MoWO6 [Cmm2] / SevenNet-l3i5 (machine-learned potential) / volume 14.6 Å³ per atom
NiPtGeSi [P2_1/m], -0.75% biaxial strain in the (100) plane / PET-OMAD-S (machine-learned potential) / volume 13.9 Å³ per atom